| Formula | System | Functional | Remark | Largest force drawing SiF(NH₂)₂ back toward the surface [eV/Å] | Increase in SiF(NH₂)₂ height at maximum force F_max [angstrom] | Polar emission angle of SiF(NH₂)₂ on clearing the surface [deg] | Lateral KE of the ejected SiF(NH₂)₂ as it comes clear [eV] | ro-vibrational KE of SiF(NH₂)₂ upon detachment from the surface [eV] | Kinetic energy Ek of the slab as the SiF(NH₂)₂ comes free of the surface [eV] |
|---|---|---|---|---|---|---|---|---|---|
| rearranged form of amorphous Si3N4 with NH2 and NH, then modified (added HF: 5.2 per nm²) | recoil ejection of SiF(NH2)2 from the surface, kick along the outward normal to the group SiF(NH2)2 as a whole, which has 1 Si-N bond to the surface and whose Si lies 1.87 Å below the highest atom, 1.16 nm² cell at 0 K, one trajectory after a recoil of 11.61 eV | r2SCAN molecular dynamics | a learned potential made the glass | 4.53 | 0.820 | 20 | 0.14 | 0.57 | 0.99 |